Simulation summary

| crystal | theory | remark | energy change of the surface reaction, each species adsorbed on its own [eV] |
|---|---|---|---|
| reaction Ir(C2H4)2(Cp)* → Ir(C2H4)2* + (Cp)* on Ir(211) | r2SCAN+rVV10//rev-vdW-DF2 | this method puts whole depositions too far uphill; an adsorbate's ring lies on the surface, and has nearly left its metal | -0.85 |
| CF_ad → Cad + F_ad on the (100) surface of Rh | optB88-vdW//rev-vdW-DF2 | not checked against measurements | -0.43 |